First-principles data

rubidium potassium silver carbide (Rb₂KAg₃C₆) (C2/m) | r2SCAN | conduction-band effective mass 0.64 m_0
yttrium palladium germanide (Y₂PdGe) (P2₁/m) | LDA | density of states within about 0.2 eV of the Fermi energy 0.417 states/eV per atom